First-principles data

* NaBiF₄ [P4/mmm, tetragonal]: DFT (r2SCAN) electron occupation of the 6s subshell per bismuth atom 1.9, occupied Bi 6s band center relative to the valence band maximum -7.10 eV, electron occupation of the 6p subshell per bismuth atom 0.9, occupied Bi 6p band center relative to the valence band maximum -3.95 eV, electron occupation of the 2p subshell per fluorine atom 5.7, occupied F 2p band center relative to the valence band maximum -2.56 eV